DFT results

With rev-vdW-DF2, we obtain for a 5-atom Pt cluster on β-Si3N4(10-10) with 4.5 NH2 and 4.5 NH per nm² (lowest form found, unreacted with the surface) (remark: the same calculation in r2SCAN+rVV10 missed its lab check; may include a change of the surface itself; a lower flat form between the capping groups may have been missed; the flat form isn't level) an energy per atom relative to the bulk metal of 1.71 eV and an energy to split into adsorbed clusters of 3 and 2 atoms of 2.41 eV.